Ta3 W1, slab model of the (110) surface, t ≈ 9 Å, outermost W atoms replaced with Re; r2SCAN meta-GGA; work function 4.73 eV
F2 O6 P2 Ti1 (space group P3̄, no. 147), 2D sheet, 2 ML; rVV10; E_vac − E_CBM 5.45 eV
B2 Ga1 P2 Sb1 (space group P3m1, no. 156), point defect As_P (next to 3 B and 1 Ga), substituted fraction x = 1/8; r2SCAN meta-GGA; substitution energy 0.01 eV
HfZr4Ti2N7 (space group R3m); r2SCAN meta-GGA; heat of formation -1.90 eV atom⁻¹
Rb2NbBr4I2 (space group I4/mmm), neutral I vacancy, 36-atom cell; r²SCAN+SOC (remark: doubtful: a missing or small moment may come from starting with too little spin, or none); DOS near EF (about ±0.4 eV) 0.788 states/eV per atom
Ag3 Ca2 Mg1 (101̄0) surface (space group P3̄m1, no. 164), 8.7 Å thick layer; HSE06 hybrid DFT; computed energy gap 0.00 eV
Cu1 Fe4 Hf5 (101) surface (space group P4/mmm, no. 123), 6.1 Å thick layer; r2SCAN meta-GGA; surface energy σ 2.81 J/m^2
As3 Ga2 In2 P1 (space group Fmm2, no. 42), neutral point defect As_P, 32-atom supercell, referenced to the pure elements; HSE06 hybrid DFT (remark: doubtful: it includes the strain energy of another functional's geometry); formation energy 0.02 eV
Ba6 S1 Se3 Te2 (space group C2/m, no. 12), neutral point defect Baᵢ, supercell size: 36 atoms; HSE06 hybrid DFT; computed largest gap near EF 2.348 eV; computed ε(lowest unoccupied) − ε(highest occupied) 0.000 eV
Cd2 Ga1 Li1 S2 Se2 (space group Fmm2, no. 42); MACE-MPA-0 (machine-learned potential); Hill shear modulus 16.72 GPa; Hill-averaged Young's modulus 44.00 GPa; frequency of the highest optical mode at Γ in the computed cell 315.7 cm^-1; mixing enthalpy with respect to I4̄2m LiCd₂GaS₄ and I4̄2m LiCd₂GaSe₄ 5.383 meV/atom; Poisson's ratio (Hill) 0.316; polycrystalline longitudinal sound velocity 3.799 km/s
Au1 Ga3 Mg3 Pd2 (space group P6̄2m, no. 189), neutral point defect Au_Ga, supercell size: 27 atoms; r²SCAN+SOC; DOS near EF (about ±0.4 eV) 0.312 states/eV per atom
β-tungsten; DFT-LDA; DOS near EF (about ±0.4 eV) 0.458 states/eV per atom
SnSi5C6 (space group Pmm2), neutral Si-on-C antisite (site 1 of 4), 48-atom cell, from the pure elements; HSE06 hybrid DFT; formation energy 3.85 eV
FeMo3B4 (space group Pm); DFT (PBEsol); atomic volume 9.7 Å3/atom
Zr4Ag3 (space group I4/mmm); DFT-LDA; DOS near EF (about ±0.2 eV) 0.595 states/eV per atom
Cu1 In2 Mn1 (space group P4/mmm, no. 123); HISS (remark: doubtful: it relaxed to a cell whose proportions differ from the given one's by over 8%); total magnetic moment per atom 1.06 μ_B/atom
Al1 O6 Sc3 (space group Cmc2₁, no. 36), point defect N_O (site 2 of 4), substituted fraction x = 1/24; AM05 (remark: doubtful: it includes the strain energy of another functional's geometry); substitution energy 5.21 eV
Ti5ZnSb2 (space group I4/mcm), (101) surface, 11.4 Å film; DFT-LDA; DOS near EF (about ±0.2 eV) 1.135 states/eV per atom
Al3 B1 N2 P2 (space group P3m1, no. 156), neutral point defect V_N (next to 1 B), 32-atom supercell, referenced to the pure elements; HSE06 hybrid DFT (remark: doubtful: it includes the strain energy of another functional's geometry); formation energy 4.93 eV
Y3Sc2GaN6 (space group Cm), neutral N vacancy (next to 1 Sc and 5 Y), 36-atom cell, from the pure elements; r²SCAN+SOC; formation energy 4.22 eV
Ga1 In9 Sn2 (space group P4/mmm, no. 123); DFT-LDA; DOS near EF (about ±0.4 eV) 0.490 states/eV per atom
Se1 Te1 Zr1 (space group P2₁/m, no. 11), point defect Br_Te, 6.25% Br substitution; HSE06+D3(BJ); computed largest gap near EF 0.234 eV; computed ε(lowest unoccupied) − ε(highest occupied) 0.000 eV
As2 O1 Si2 (space group Cmc2₁, no. 36); B3LYP; optical transition energy (median) 5.840 eV
Ti2TaC2N (space group P-3m1); MACE-MPA-0 (machine-learned potential); atomic volume 10.3 Å3/atom
Au3 Na1 Te4 Ti1 (space group P4̄3m, no. 215), neutral point defect Na_Au, supercell size: 36 atoms; HISS; computed largest gap near EF 1.712 eV; computed ε(lowest unoccupied) − ε(highest occupied) 1.712 eV
Ru5Pt3 (space group Cmm2); DFT (PBEsol); DOS near EF (about ±0.4 eV) 1.187 states/eV per atom
MnPd2Ga (space group I4/mmm); r2SCAN meta-GGA; DOS near EF (about ±0.4 eV) 0.396 states/eV per atom; spin polarization near the Fermi level -19.19 %; largest local spin magnetic moment μ_spin 4.132 μ_B
Nb3In (space group P4/mmm), Ga substituting for In, 1 in 8; HSE06 hybrid DFT; substitution energy -0.38 eV
Na2Ba6PN (space group P-3m1); rSCAN; computed energy gap 0.00 eV
H1 S2 Sb1 (space group P1̄, no. 2); r²SCAN+D3(BJ); computed largest gap near EF 1.518 eV; computed ε(lowest unoccupied) − ε(highest occupied) 1.518 eV
Au3 Y1 (space group Pmmn, no. 59); HSE06 hybrid DFT; computed energy gap 0.00 eV
Sc4Ni2GaGe4 (space group C2/m), (110) surface, 11.4 Å film; DFT (PBEsol); work function 3.43 eV